First-principles data

GAM gives BiTlLi2O4 [I-42m] (remark: doubtful: it relaxed to a cell whose proportions differ from the given one's by over 8%) a K0 of 46 GPa. r2SCAN+D3(BJ) predicts that Zr2HfS2Se2Te2 [Cm] has an average distance from Hf to its 6 nearest neighbors of 2.648 Å and an average distance from Zr to its 6 nearest neighbors of 2.744 Å. PBEsol0 gives CsTiO6I [P312] (-2% biaxial strain in the (0001) plane) a calculated electronic band gap of 4.6 eV. GGA-PBEsol gives AuBiOS [Cmme] a K0 of 91 GPa. mTASK predicts that YRbSeTe [R3m] has a directionally averaged hole effective mass (harmonic mean) of 0.546 m0. PET-MAD-S 1.6+D3(BJ) (machine-learned potential) gives GaRhNbLi [F-43m] an average volume per atom of 14 A^3/atom. PET-OMAD-S (machine-learned potential) gives PbCa3S4 [P4/mmm] (at 2 GPa) an average volume per atom of 23 A^3/atom. RPA@r2SCAN gives LiAlS2 [I-42d] a ΔEf of -1.6 eV atom⁻¹.